Computed values

formula, symmetry, case, theory, remark, result
cubic SrTiO3, -, "neutral Sr monovacancy (V(Sr)), 40-atom host supercell", TPSS, doubtful, total magnetic moment per cell 0.000 μ_B
Al2H3P3O9, P6_3/m, "N incorporated on the O sublattice (N(O)) (2-fold site), 1/18 substitution", PBE, -, total magnetic moment per cell 1 μ_B; largest on-site spin moment 0.473 μ_B
HfSSe, P3m1, "Bi incorporated on the Se sublattice (Bi(Se)), Bi doping level: 11.1%", LDA, doubtful, total magnetic moment per cell 0.009 μ_B; largest on-site spin moment 0.004 μ_B
LaBi2FeO6, R3, "Sn incorporated on the Bi sublattice (Sn(Bi)) (6-fold site), 1/8 substitution", PBEsol, -, total magnetic moment per cell 19 μ_B; largest on-site spin moment 3.866 μ_B
YGe2NbO8, I-4, "neutral Nb self-interstitial (Nb(i)), 24-atom host supercell", vdW-DF-cx, "doubtful: the moment doesn't fit the electron count, so bands are partly filled on this k-mesh", total magnetic moment per cell 0.881 μ_B; largest on-site spin moment 0.304 μ_B
Na2CoGaO4, C2/m, "N substituting for O (next to 2 Co and 1 Ga), 1 in 16", r²SCAN, -, total magnetic moment per cell 2.942 μ_B; largest on-site spin moment 1.676 μ_B
LuYO3, P3m1, "Ca incorporated on the Lu sublattice (Ca(Lu)), 1/6 substitution", PBEsol, doubtful, total magnetic moment per cell 0.211 μ_B; largest on-site spin moment 0.015 μ_B
Al3GaN4, Pm-3m, "neutral Ga vacancy, 32-atom cell", PBEsol, "doubtful: the moment doesn't fit the electron count, so bands are partly filled on this k-mesh", total magnetic moment per cell 0.812 μ_B; largest on-site spin moment 0.064 μ_B
Li2BiSbO6, R3, "neutral Sb self-interstitial (Sb(i)), 40-atom host supercell", PBEsol, -, total magnetic moment per cell 1 μ_B; largest on-site spin moment 0.169 μ_B
ordered Al0.5Ga0.5P, P-4m2, "neutral antisite Ga on the P sublattice (Ga(P)), 32-atom host supercell", LDA, "doubtful: the moment doesn't fit the electron count, so bands are partly filled on this k-mesh", total magnetic moment per cell 0.898 μ_B; largest on-site spin moment 0.305 μ_B
Lu3InN4, C2/m, "neutral N interstitial, 32-atom cell", PBEsol, -, total magnetic moment per cell 1 μ_B; largest on-site spin moment 0.151 μ_B
ordered Mg0.75Zn0.25O, R-3m, "N incorporated on the O sublattice (N(O)) (next to 3 Mg and 3 Zn), 1/16 substitution", mBJ, -, total magnetic moment per cell 1 μ_B; largest on-site spin moment 0.531 μ_B
W3MoS7Se, P3m1, "neutral W vacancy (site 3 of 3), 48-atom cell", SCAN, doubtful, total magnetic moment per cell 0.085 μ_B
Sr2H2ClBr, P4mm, "neutral Br self-interstitial (Br(i)), 24-atom host supercell", PBEsol, -, total magnetic moment per cell 1 μ_B
Ba2CaMoO6, I4/m, "F substituting for O (6-fold site), 16.7% F", TPSS, -, total magnetic moment per cell 1 μ_B; largest on-site spin moment 0.751 μ_B
WSeS, P-6m2, "Sb incorporated on the S sublattice (Sb(S)) (site 1 of 2), 1/12 substitution", r²SCAN, doubtful, total magnetic moment per cell 0.013 μ_B; largest on-site spin moment 0.002 μ_B
CdI2, -, "S incorporated on the I sublattice (S(I)) in a sheet, in-plane strain ε_xx = ε_yy = +1%, 12.5% S", PW91, -, total magnetic moment per cell 1 μ_B; largest on-site spin moment 0.442 μ_B
BiTeI, -, "Si incorporated on the Bi sublattice (Si(Bi)) in a sheet, in-plane strain ε_xx = ε_yy = +0.75%, 25% Si", RPBE, -, total magnetic moment per cell 1 μ_B; largest on-site spin moment 0.259 μ_B
ScBi2FeO6, R3, "Cd substituting for Fe, 1 in 4", PBE, -, total magnetic moment per cell 14 μ_B; largest on-site spin moment 3.701 μ_B
ordered Hf0.75Zr0.25O2, Pmm2, "Y incorporated on the Hf sublattice (Y(Hf)) (site 2 of 2), 1/6 substitution", PBEsol, doubtful, total magnetic moment per cell 0.314 μ_B; largest on-site spin moment 0.034 μ_B
ordered Cd0.25Zn0.75S0.5Se0.5, Cmm2, "neutral Zn monovacancy (V(Zn)) (site 2 of 2), 32-atom host supercell", PBEsol, "doubtful: the moment doesn't fit the electron count, so bands are partly filled on this k-mesh", total magnetic moment per cell 0.863 μ_B; largest on-site spin moment 0.111 μ_B
Li3BS3, Pnma, "neutral Li monovacancy (V(Li)) (site 2 of 2), 28-atom host supercell", PBEsol, -, total magnetic moment per cell 0.921 μ_B; largest on-site spin moment 0.167 μ_B
SnSi5C6, P3m1, "neutral Si monovacancy (V(Si)) (site 2 of 5), 48-atom host supercell", PBEsol, doubtful, total magnetic moment per cell 0.243 μ_B; largest on-site spin moment 0.093 μ_B
ordered In0.5Al0.5N, P3m1, "Cd incorporated on the Al sublattice (Cd(Al)) (site 1 of 3), 1/9 substitution", PBE, doubtful, total magnetic moment per cell 0.242 μ_B; largest on-site spin moment 0.016 μ_B